[HISS] monoclinic ZrO₂ [P2₁/c], Se-on-O substitution, 3-coordinate O site, mean O–Zr bond length 2.09 Å, spin-only moments 0 μB (charge +8) and 1 μB (charge +7) (remark: it has rearranged away from the named sites; one charge is never the lowest (negative U); an unsure charge correction): mass-weighted atomic displacement between the relaxed +8 and +7 charge states = 5.06 amu^½ Å, maximum displacement of any atom between the q = +8 and q = +7 geometries = 0.63 Å
[HSE] monoclinic Ga₂O₃, Zn-on-Ga substitution, Ga site surrounded by 4 O atoms averaging 1.84 Å away, m_tot(q = +1) = 2 μB, m_tot(q = 0) = 1 μB, q = 0 not in its ground-state configuration: mass-weighted atomic displacement between the relaxed +1 and 0 charge states = 2.42 amu^½ Å, maximum displacement of any atom between the q = +1 and q = 0 geometries = 0.25 Å
[r²SCAN] InGaZnO4 [P2/m], Al on Zn's site next to interstitial O, with its cations ordered, net spin 1 μB at charge 0 and 0 μB at charge -1 (remark: one charge is never the lowest (negative U)): mass-weighted atomic displacement between the relaxed 0 and -1 charge states = 4.24 amu^½ Å, maximum displacement of any atom between the q = 0 and q = -1 geometries = 0.38 Å
[r²SCAN] tetragonal GeO₂, Ag-on-Ge substitution, total spin moment of 2 μB in the -1 charge state and 1 μB in the -2 charge state: mass-weighted atomic displacement between the relaxed -1 and -2 charge states = 1.14 amu^½ Å, maximum displacement of any atom between the q = -1 and q = -2 geometries = 0.10 Å
[r²SCAN] cubic Y₂O₃, F-on-O substitution, total spin moment of 0 μB in the +1 charge state and 1 μB in the 0 charge state: mass-weighted atomic displacement between the relaxed +1 and 0 charge states = 2.89 amu^½ Å, maximum displacement of any atom between the q = +1 and q = 0 geometries = 0.17 Å
[r²SCAN] α-Al₂O₃ [R3̄c], W-on-Al substitution, total spin moment of 1 μB in the -2 charge state and 0 μB in the -3 charge state (remark: one charge is never the lowest (negative U); a lower state was found): mass-weighted atomic displacement between the relaxed -2 and -3 charge states = 4.43 amu^½ Å, maximum displacement of any atom between the q = -2 and q = -3 geometries = 0.62 Å
[HSE] an O dangling bond (backed by one Si) near the interface of SiO2 on Si(111), 4.2 Å into the amorphous SiO2 from interface 1 (remark: one site in one model; one charge is only metastable; the defect moves or rebonds away from this site; a nearby site is lower; a lower state of another sort isn't counted; its rebonding leaves an atom further out short of a bond; this method missed its lab check; includes rebonding): ΔQ between the relaxed geometries of charge states 0 and -1 = 8.2 amu^½ Å
[HSE] GaN, N interstitial neighboring a Ge-on-Ga substitution, total spin moment of 1 μB in the +1 charge state and 0 μB in the 0 charge state: mass-weighted atomic displacement between the relaxed +1 and 0 charge states = 2.19 amu^½ Å, maximum displacement of any atom between the q = +1 and q = 0 geometries = 0.21 Å
[HSE] nitrogen vacancy (V_N) in the vicinity of the SiO₂/GaN(11̄00) interface, 0.5 Å from interface 1 on the GaN side, at a site with 3 Ga and 1 Si nearest neighbours (remark: one site in one model; the defect moves or rebonds away from this site; includes a wider rearrangement of the stack; this method missed its lab check; includes rebonding): ΔQ between the relaxed geometries of charge states +3 and +1 = 10.2 amu^½ Å
[DD-r²SCAN] diamond cubic Si [Fd-3m], Zn on Si's site next to interstitial Si, net spin 0 μB at charge +2 and 1 μB at charge +1 (remark: it has rearranged away from the named sites): mass-weighted atomic displacement between the relaxed +2 and +1 charge states = 0.28 amu^½ Å, maximum displacement of any atom between the q = +2 and q = +1 geometries = 0.01 Å
[r²SCAN] 4H-SiC [P63mc], vacancy of Si next to interstitial H, on the hexagonal site of Si, net spin 1 μB at charge 0 and 2 μB at charge -1 (remark: may be a broken-symmetry spin state; the spin is unsure): mass-weighted atomic displacement between the relaxed 0 and -1 charge states = 0.66 amu^½ Å, maximum displacement of any atom between the q = 0 and q = -1 geometries = 0.06 Å
[HSE] interstitial oxygen near the interface between Al₂O₃ and Si(001), 5.2 Å into the amorphous Al2O3 from interface 2, the lower (001) face of Si against Al2O3, bonded to 2 Al + 1 O at charge 0, bonded to 3 Al at charge -2 (remark: one site in one model; one charge is only metastable; its depth differs with its charge; this method missed its lab check; includes rebonding): ΔQ between the relaxed geometries of charge states 0 and -2 = 15.2 amu^½ Å
[HSE] α-SnO [P4/nmm], O vacancy defect, total spin moment of 1 μB in the +1 charge state and 0 μB in the 0 charge state (remark: one charge is never the lowest (negative U)): mass-weighted atomic displacement between the relaxed +1 and 0 charge states = 3.37 amu^½ Å, maximum displacement of any atom between the q = +1 and q = 0 geometries = 0.15 Å
[HISS] α-quartz SiO₂ [P3₂21], H at an interstitial site neighboring a Si vacancy defect, total magnetic moment 1 μB for q = -2 and 0 μB for q = -3, metastable configuration at q = -3 (remark: one charge is never the lowest (negative U); an unsure charge correction): mass-weighted atomic displacement between the relaxed -2 and -3 charge states = 13.32 amu^½ Å, maximum displacement of any atom between the q = -2 and q = -3 geometries = 1.21 Å
[HSE] ordered Hf₀.₅Zr₀.₅O₂ [Pc], Au-on-Hf substitution, total spin moment of 0 μB in the -3 charge state and 1 μB in the -4 charge state (remark: it has rearranged away from the named sites; one charge is never the lowest (negative U)): mass-weighted atomic displacement between the relaxed -3 and -4 charge states = 7.83 amu^½ Å, maximum displacement of any atom between the q = -3 and q = -4 geometries = 0.58 Å
[HSE] molybdenite (MoS₂) [P6₃/mmc], H at an interstitial site, total spin moment of 1 μB in the 0 charge state and 0 μB in the -1 charge state: mass-weighted atomic displacement between the relaxed 0 and -1 charge states = 1.30 amu^½ Å, maximum displacement of any atom between the q = 0 and q = -1 geometries = 0.23 Å